First-principles data

[r2SCAN+U] Ba10NiTi8NbO30 [I4/mmm]: net spin moment = 0.02 μB per atom
[r²SCAN] ytterbium ruthenium iridium silicide (YbRuIrSi₂) [No. 119]: net spin moment = 0.06 μB per atom
[r²SCAN] calcium nickel phosphide (CaNi₄P₃) [No. 123]: wavelength of the reflectance dip = 610 nm, R_min at the reflectivity dip = 39 %
[r²SCAN] Mg3Co3Si8 [F-43m]: C11 = 238 GPa, C12 = 68.1 GPa, C44 = 62.0 GPa
[r²SCAN] VCuAl₂ intermetallic [No. 123] (remark: metallic, and in good metals electrons carry most of the heat): electronic thermal conductivity from the Wiedemann–Franz law at room temperature = 79 W/m·K, ratio of bulk to shear moduli (K/G) = 1.75, longitudinal speed of sound = 6.53 km s⁻¹, v_t = 3.72 km s⁻¹, mean sound velocity v_m = 4.13 km s⁻¹, Debye temperature θ_D = 515 K, κ_L,min = 1.4 W/m·K
[r²SCAN] rubidium lithium cadmium fluoride (Rb₃LiCd₂F₉) [No. 164]: product of resistivity and electron mean free path along the least favourable axis = 239 ×10⁻¹⁶ Ω m², current spin polarization = -100 %
[r²SCAN] actinium uranium oxide (Ac₆UO₁₂) [No. 148]: electron effective mass for density of states calculations = 25 m_0, 300 K effective density of conduction-band states N_C = 3.1e+21 per cm³, energy of the next conduction band above the lowest one = 0.69 eV, hole effective mass = 6.4 m_0, hole DOS effective mass = 18 m_0, hole effective density of states (Nv) at room temperature = 1.9e+21 per cm³
[r²SCAN] Cu₂Zn intermetallic [No. 65]: CIE L* = 90, a* (CIELAB colour) = 5, b* (CIELAB color) = 28, CIE 1976 a,b chroma = 28
[r²SCAN] BaGePt₂Sb [No. 11]: principal component of the electric field gradient at the barium site = -3.12 ×10²¹ V/m², asymmetry parameter η of the Ba EFG tensor = 0.49, Ba quadrupolar coupling constant C_Q (absolute value) = 17.8 MHz, position of the highest-frequency peak in the barium NQR spectrum = 9.26 MHz, principal component of the electric field gradient at the germanium site = -7.15 ×10²¹ V/m², asymmetry parameter η of the Ge EFG tensor = 0.24
[r²SCAN] barium calcium bismuth oxide (Ba₃CaBi₂O₉) [No. 164]: valence-band hole effective mass within the ab plane = 2.2 m_0, hole effective mass along the c axis = 2.5 m_0
[r2SCAN+rVV10] Ag₂CuSe₄Te [No. 82]: real dielectric function ε_1(633 nm) = 1.9, optical dielectric constant (imaginary part, 633 nm) = 12
[r²SCAN] La₂NiRh₂ScSn₃ [No. 38]: plasma energy = 2.99 eV, square root of the mean-square Fermi velocity = 3.46 ×10⁵ m/s, ρλ = 21.4 ×10⁻¹⁶ Ω m², lowest free-carrier plasma energy = 2.47 eV, maximum plasma frequency = 3.73 eV, resistivity × MFP along the best axis = 15.8 ×10⁻¹⁶ Ω m²